HSE06 hybrid DFT predicts that ZnMgSiO4 (space group P4122, no. 91) has a calculated band gap of 5.8 eV.